First-principles data

Compound & Symmetry & Functional & E_form [eV/atom] \\
\hline
thallium copper niobium selenide (Tl3CuNb2Se12) & P21/c & r2SCAN+rVV10, corrected for spin-orbit coupling & -0.50 \\